Simulation summary

fluorinated monoclinic HfO₂(-111) surface (18.3 F/nm²), surface Hf atom (bonded to 5 F and 3 O; 1.8 Å below the surface's top heavy atom; one of 3 alike) / r²SCAN ΔSCF on r²SCAN+rVV10 geometries (remark: its lab check passed, but had no case like this; the surface is metastable, as it has a lower form; its calibration, in a metal, may not carry over; less sure for a transition metal in a compound) / Hf 4f7/2 ionization potential (IP, relative to vacuum, aligned to one experimental line) 24.59 eV